- Mg5MnPt6 (No. 71), neutral Pt vacancy (next to 7 Mg, 1 Mn and 4 Pt), supercell size: 24 atoms: optB86b-vdW density of states N(E) averaged over approximately EF ± 0.4 eV 0.300 states/eV per atom, DOS spin polarization near EF -11.64 %, net magnetic moment of the simulation cell (spin only) 8.659 μ_B, largest local spin magnetic moment μ_spin 3.809 μ_B
- BaHSeI (Cmc21): r2SCANh calculated E_gap 4.32 eV
- Ta3Nb2N5 (No. 187), neutral Nb vacancy, supercell size: 40 atoms: DFT-r2SCAN mean outward NN displacement Δr around the defect 0.074 Å, maximum host-atom displacement 0.156 Å
- 2H-barium nickelate (No. 194): CAM-B3LYP calculated width of the largest electronic gap close to EF 6.206 eV, calculated energy separation between the highest filled and lowest empty states 6.206 eV
- Ti4AgGa3 (P4/mmm): SCAN+rVV10 density of states N(E) averaged over approximately EF ± 0.4 eV 0.750 states/eV per atom
- TiSi2C3 (Imm2), (100) surface, 9.4 Å film: optB86b-vdW ionization potential 4.86 eV
- ScIn2AlN4 (I-4), (100) surface, 4.8 Å film: DFT-r2SCAN surface energy γ 2.17 J/m²
- PdNi3Au3In3 (P3m1), neutral Au vacancy (next to 3 Au, 3 In and 5 Ni), 30-atom cell: r2SCAN+rVV10 density of states N(E) averaged over approximately EF ± 0.4 eV 0.564 states/eV per atom
- Y3PdAg2 (No. 123), Ni at the Pd position, site fraction 1/4: DFT-PBEsol substitutional energy 1.06 eV
- (100) In3Al2As4Sb surface (No. 44), 8.5 Å thin film: HISS ionization potential 5.55 eV
- (110) TiRu2Ni3Al4 surface (No. 99), 6.3 Å thin film: DFT-PBEsol calculated E_gap 0.00 eV
- Pb3Sn3S4TeSe (No. 8): PET-OMAD-S (machine-learned potential) cell volume per atom 26.3 Å³ per atom
- CoAl2 (No. 123), Pb at the Al position, site fraction 1/16: DFT-r2SCAN substitutional energy 2.16 eV
- WPt2Cu (P4/mmm), (110) surface, 7.8 Å film: DFT-r2SCAN workfunction 5.01 eV
- BaCaLa2Rh (No. 123): WC density of states N(E) averaged over approximately EF ± 0.4 eV 1.094 states/eV per atom
- Zr2TaMoC4 (No. 1), neutral Mo on the Zr site (site 1 of 2), 32-atom host supercell, chemical potentials taken from the elemental phases: DFT-r2SCAN E_form 2.17 eV
- cubic antiperovskite Ca3GeO (No. 221), S at the O position, site fraction 1/8: DFT-HSE06 substitutional energy 3.47 eV
- Zr4N (No. 221), C at the N position, site fraction 1/8: DFT-HSE06 substitutional energy 2.15 eV
- LaSn, slab cut parallel to the (001) plane, approx. thickness 13 Å, Ba instead of the outermost La: HSEsol calculated E_gap 0.00 eV
- (11-20) TiNbCAs surface (No. 164), 8.1 Å thin film: DFT-r2SCAN surface energy γ 2.30 J/m²
- La3Pd2NiSn3 (No. 157): DFT-HSE06 density of states N(E) averaged over approximately EF ± 0.4 eV 0.267 states/eV per atom
- K3MnH5 (No. 140): LAK (remark: not the ground state) largest local spin magnetic moment μ_spin 4.313 μ_B
- PdPt2Al (P4/mmm): EAM (force field) Hill shear modulus 58.71 GPa, Young's modulus E in the Hill approximation 162.3 GPa, energy of mixing ΔE_mix (reference states: Pt3Al and Pd3Al, both in space group Pm-3m) 19.74 meV atom⁻¹, ν (Hill average) 0.382, polycrystalline longitudinal elastic wave velocity vl 4.597 km/s, transverse elastic wave velocity in the polycrystal 2.008 km/s
- TaNb6Pd (No. 139), neutral Ta vacancy, supercell size: 32 atoms: DFT-r2SCAN mean outward NN displacement Δr around the defect -0.030 Å, maximum host-atom displacement 0.055 Å